Calculated properties

formula  symmetry  system  theory  remark  result
cesium rubidium gold bromide (CsRb<sub>5</sub>Au<sub>2</sub>Br<sub>4</sub>)  C2/m  under biaxial strain of -1% in the (001) plane  BEEF-vdW  -  atomic volume 46.5 Å³ per atom
Pd2CuSn4  R-3m  at 1 GPa  PBEsol  -  lowest Γ-point phonon frequency excluding acoustic modes (imaginary reported as negative) 54.35 1/cm
cesium potassium cobalt selenide (CsK<sub>2</sub>Co<sub>3</sub>Se<sub>6</sub>)  C2/m  -  mBJ  -  hole conductivity effective mass (directional harmonic mean) 0.628 mₑ
Ta-V-Mn-Co compound Ta<sub>2</sub>VMnCo<sub>2</sub>  C2/m  -  PBEsol  without LO-TO splitting  highest optical phonon frequency at Γ 348 1/cm
Mg<sub>3</sub>O<sub>8</sub>Si<sub>2</sub>Zn  Cm  +3% [001] uniaxial strain, lateral dimensions fixed  r2SCAN  without LO-TO splitting  highest optical phonon frequency at Γ 837 1/cm
TiNbTaC3  Imm2  -  LDA  -  electronic density of states near the Fermi level (within about 0.2 eV) 0.318 states/eV per atom
magnesium niobium oxide (Mg<sub>2</sub>Nb<sub>2</sub>O<sub>7</sub>)  C2/m  -  PBEsol  -  theoretical band gap 3.37 eV
calcium scandium bismuth oxide (Ca<sub>2</sub>ScBiO<sub>6</sub>)  R-3  -  HSE06  -  E<sub>form</sub> -2.47 eV per atom